According to HSE06, substitutional S on the I site (next to 4 K and 2 Na) in orthorhombic ordered K0.6Na0.4I (Immm) (1 of 15 replaced) (remark: doubtful: two programs disagree under PBEsol) has a largest on-site spin moment of 0.819 Bohr magnetons.

At the r2SCAN+rVV10 level, Ruddlesden-Popper K3Ni2F7 (remark: not the ground state) shows a largest on-site spin moment of 1.772 Bohr magnetons.

According to HSE06, substitutional Nb on the Al site (6-fold site) in theta-Al2O3 (C2/m) (1 of 12 replaced) (remark: doubtful: differences from other cells or methods may come from unequal k-meshes, smearings or other settings) has a largest on-site spin moment of 1.118 Bohr magnetons.

According to r2SCAN+rVV10, BaMnF4 (Cmc21) (remark: not the ground state) has a largest on-site spin moment of 4.395 Bohr magnetons. Experiment gives it an ordered moment of 4.8 μB (for Mn, neutron diffraction).

According to rMS-RPBEl, hexagonal RbAmCO5 (P6_3/mmc) has a largest on-site spin moment of 4.372 Bohr magnetons.

At the B1WC level, neutral H at an interstitial site in cubic antiperovskite Rb3AuO (40-atom host supercell) shows a largest on-site spin moment of 0.092 Bohr magnetons.

According to HSE06, Mo substituting for Cr (site 1 of 2) in HfNb2Cr2N5 (R3m) (1 in 8) has a largest on-site spin moment of 2.532 Bohr magnetons.

According to r2SCAN, Re substituting for Zn in ilmenite-type ZnSnO3 (R-3) (1 in 8) (remark: doubtful: differences from other cells or methods may come from unequal k-meshes, smearings or other settings) has a largest on-site spin moment of 1.756 Bohr magnetons.

According to r2SCAN, cubic K2CoF6 (Fm-3m) has a largest on-site spin moment of 3.467 Bohr magnetons.

According to HSE06, substitutional Hf on the Cu site in beta-CuCNS (R3m) (1 of 8 replaced) (remark: doubtful: two programs disagree under PBEsol) has a largest on-site spin moment of 1.212 Bohr magnetons.

At the LDA level, monoclinic CaMnF6(0 1 0) (C2/m) (t_film = 5.7 Å) shows a largest on-site spin moment of 2.756 Bohr magnetons.

At the r2SCAN level, tetragonal Rb2KMnF6 (I4/m) shows a largest on-site spin moment of 3.433 Bohr magnetons.